OH⁻-induced rupture of the Ge–Ge bond in the model germanium cluster GeH(GeH3)(OH)-GeH3 in water with N(CH3)4⁺ present, 3 further explicit waters, etchant at 1 mol/L, its parts already together, associative path by ωB97M-V/SMD//B3LYP-D4 (remark: this method missed its lab check) => electronic energy of the reactant complex relative to the isolated reactants -58.0 kJ mol⁻¹, electronic energy of the first transition structure (Ge–O formation accompanied by H transfer) measured from the reactants at infinite separation -23.2 kJ mol⁻¹, electronic energy ΔE of the first intermediate (an adduct) with the separated reactants as zero -43.2 kJ mol⁻¹, electronic energy of the post-cleavage intermediate Int2 (new ligand on the central atom) relative to the separated-reactant asymptote -20.2 kJ mol⁻¹, TS3 electronic energy (H transfer, vs. free reactants) 22.5 kJ mol⁻¹, electronic energy ΔE of the product complex referenced to the free reactants -45.1 kJ mol⁻¹
clean (110) surface of In0.5Ga0.5As, C atom (bonded to 3 H and O) of intact adsorbed MeOH, coverage 0.69 per nm² by r²SCAN ΔSCF on r²SCAN+rVV10 geometries (remark: its lab check passed, but had no case like this; the alloy is an ordered stand-in; less sure, as electrons probably drifted into a level that the hole pulls down) => C 1s binding energy (referenced to the vacuum level of the adsorbate-free surface, calibrated to one measured line) 291.66 eV
gaseous Sn(OtBu), name: (tert-butoxo)tin by binary-encounter-Bethe (BEB) theory on G0W0 levels//ωB97X-D3(BJ) (remark: not checked against measurements) => electron energy at the ionization cross section maximum 68 eV
amorphous In-Ga-Zn-O (In:Ga:Zn = 2:1:3), O atom (neighbours Ga at 1.84 Å (which has 4 O), Zn at 2.13 Å (4 O), In at 2.24 Å (5 O), In at 2.57 Å (6 O); 2.79 Å from the defect) at an O vacancy holding one H (charge +1; as H on metal; the missing O was bonded to 1 Ga and 3 Zn; nearest metals Zn at 1.8 Å, Zn at 2.0 Å, Zn at 2.3 Å, Ga at 2.9 Å and Zn at 3.4 Å) by r²SCAN ΔSCF (remark: not checked against measurements; a learned potential made the glass; without the cell's charged background, about 0.2 eV higher per unit of positive charge) => O 1s chemical shift in binding energy, referenced to the average of all O sites in the defect-free film 0.22 eV
interstitial H near the HfO2/In-terminated InAs(001) interface, 7.1 Å into the InAs from interface 2, the lower cation-terminated (001) face of InAs against HfO2, bonded to 1 As at charge +1, bonded to 1 In at charge -1 by TASK (remark: one site in one model; its depth differs with its charge; the same calculation in HSE06 missed its lab check) => effective electron correlation energy, U_eff, of the defect in charge state 0 -1.15 eV
(101)-oriented alpha-cristobalite SiO2 with 4.9 Q3 Si-OH surface sites per nm², band of the bend of OH bonded to Si (the higher in wavenumber of 2 such; one mode per cell) at the reacting site after the step Mg-O-H* + Hf(NMe2)4 → Mg-O-Hf(NMe2)3* + HNMe2 (earlier: MgCp2 binds at O-H and loses Cp as CpH, then H2O replaces the grafted group's Cp with OH, releasing CpH), 1.6 nm² cell by DFT-PBEsol (remark: not checked against measurements; the product may have lower forms) => absolute IR intensity A per cell (E-field perpendicular to the surface) 24 km/mol
the reaction Ru(acac)2(CO)2* → Ru(acac)(CO)2* + acac* on Ru(10-15) precovered with 8.9 H per nm², 1.69 nm² cell, acac: acetylacetonate by optB88-vdW//rev-vdW-DF2 (remark: the same calculation in rev-vdW-DF2 missed its lab check on clean surfaces' barriers; the barrier may be too high, as the path starts above the reactants' lowest state; DFT didn't follow the whole path) => activation barrier relative to the adsorbed reactant 0.67 eV
a-GaZnO (Ga:Zn = 1:2), O atom (neighbours Ga at 1.79 Å (which has 4 O), Zn at 1.93 Å (4 O), Zn at 1.97 Å (4 O)), defect-free, quenched sample 3, 1 eV broadening, energy scale calibrated to ZnO's measured peak by r²SCAN with half a core hole (remark: such values missed their lab check; a learned potential made the glass) => O K-edge absorption onset at a cross section of 0.25 Mb 532.26 eV, O K-edge XAS centroid (528–548 eV) 538.82 eV, photon energy at the only peak of the oxygen K-edge X-ray absorption spectrum 537.0 eV
cubic Y2O3 (space group Ia-3), Si on Y's site next to a vacancy of O, charge 0, spin 1/2, on the Y site with 6 O at a mean 2.28 Å, about C1 symmetry, nucleus: O with 1 Si at 1.68 Å and 3 Y at 2.41 to 2.48 Å, 1.68 Å from the atom with the most spin by r²SCAN on HSE06 geometries (remark: this charge is never the stable one; in a test radical the isotropic part was over 25% off the all-electron value) => isotropic ¹⁷O hyperfine constant A_iso -11.1 MHz, uniaxial hyperfine constant b of the oxygen-17 nucleus (A∥ = a + 2b) -7.36 MHz
antipolar o-ZrO2 (Pbca) with 6.25% of cation sites occupied by Y and 6.25% by V, stress-free, one quasi-random Zr28Y2V2O64 cell by r²SCAN+rVV10 => mean net Bader charge of Y 2.25 e, mean net Bader charge of Zr 2.69 e, mean net Bader charge of V 2.35 e, mean net Bader charge of O -1.32 e
Ti2AlN (space group P63/mmc, No. 194), Ag(i) migration by HSE06 on r²SCAN geometries (remark: not checked against measurements; a hybrid on so coarse a k-mesh is unreliable in a metal) => barrier to migration parallel to the (001) plane 0.14 eV
α-Al2O3 (space group R-3c), Ca on Al's site next to a vacancy of Al, charge -3, spin 1/2, about C1 symmetry, nucleus: O with 4 Al at 1.87 to 2.05 Å, 2.74 Å from the atom with the most spin by DFT-HSE06 => isotropic ¹⁷O hyperfine constant A_iso -6.19 MHz, uniaxial hyperfine constant b of the oxygen-17 nucleus (A∥ = a + 2b) -5.54 MHz, quadrupolar coupling constant χ of oxygen-17 1.71 MHz, nuclear quadrupole coupling asymmetry η 0.36, Voronoi spin population of the atom 0.029 electrons, local s-channel spin population (PAW-sphere projection) 0.001 electrons